Computed values

α-cristobalite SiO2(101) surface with 4.9 single silanol groups/nm², reaction O-SiH(NMe2)2* + NH3 → O-Si(NH2)(NMe2)2* + H2 (co-reactant's ligand exchange; following O-H* + SiH(NMe2)3 → O-SiH(NMe2)2* + HNMe2; the grafted Si is bonded to one O of the surface), calculated in a cell of 1.63 square nanometers
functional: transition-state theory on r²SCAN+rVV10
remark: this method missed its lab check on barriers; a higher saddle may lie on the way
base-10 logarithm of the forward reaction rate constant (s⁻¹) from the adsorbed complex at 300 °C: -1.7
base-10 logarithm of the forward reaction rate constant (s⁻¹) from the adsorbed complex at 400 °C: 0.2

Si(100)-(2×1), with one NH2 and one H on each dimer, and every NH2 on the same side of the row, reaction N-H* + Ti(NMe2)4 → N-Ti(NMe2)3* + HNMe2 (first ligand exchange), 1.18 nm² cell
functional: transition-state theory on HSE06-D3(BJ)//r²SCAN+rVV10 with a ωB97M-V cluster correction
remark: r2SCAN+rVV10 missed its lab check on barriers
base-10 logarithm of the forward reaction rate constant (s⁻¹) from the adsorbed complex at 100 °C: 5.3
base-10 logarithm of the forward reaction rate constant (s⁻¹) from the adsorbed complex at 200 °C: 6.9
base-10 logarithm of the forward reaction rate constant (s⁻¹) from the adsorbed complex at 300 °C: 8.0
base-10 logarithm of the forward reaction rate constant (s⁻¹) from the adsorbed complex at 400 °C: 8.7

clean Ge(001)-2×1, reaction P(SiH3)3(g) → P(SiH3)2* + SiH3* (dissociative adsorption; the two halves go to facing atoms of two dimer rows) at whichever two nearby dimer atoms give the lowest path (bare Ge and bare Ge), 2.56 nm² cell
functional: transition-state theory on r²SCAN+rVV10
remark: this method missed its lab check on barriers
log10 of the surface reaction rate constant in s⁻¹, starting from the adsorbed state, at 300 °C: 9.8
log10 of the surface reaction rate constant in s⁻¹, starting from the adsorbed state, at 400 °C: 10.1
log10 of the surface reaction rate constant in s⁻¹, starting from the adsorbed state, at 500 °C: 10.3